Calculated properties

## hexagonal Ti4GaSnN2 (P-6m2)
r²SCAN results
electrical resistivity at 300 K: 26.7 μΩ cm

## hexagonal CsBeP (P6_3/mmc)
TPSS results
electron band mass: 0.31 mₑ

## ZnCd3As8 (P-3m1)
HSE06 results
ΔHf: 0.11 eV/atom

## orthorhombic YScGe2 (Amm2)
GGA-PBEsol results
electrical resistivity at 300 K: 24.7 μΩ cm

## monoclinic MgVO2 (C2/m), [100] axis strained uniaxially by +1%
LC-ωPBE results
net magnetization: 0.00 μB/atom

## CrB-type NbB, (001) in-plane biaxial strain of -1.6%
PBEsol+DMFT results
maximum PM-phase persistent d-shell moment: 0.046 Bohr magnetons
largest instantaneous d-shell magnetic moment: 1.680 Bohr magnetons
quasi-particle mass in units of the bare band mass: 1.066

## ScHfCu4 (P4/mmm), on the lattice of ScHfAu4
GGA-PBEsol results
phonon-limited in-plane resistivity ρab at 300 K: 30.31 μΩ cm
c-axis electron-phonon resistivity at 300 K: 63.10 μΩ cm
electron-phonon coupling constant λ: 0.321
electron mean free path (EMFP) at 300 K: 7.010 nm

## tetragonal W2NbRu2Cu (P4mm)
GGA-PBEsol results
ΔHf: 0.11 eV/atom